SrZrO2S (space group P4mm, no. 99) by r²SCAN -> volume 19 Å³/atom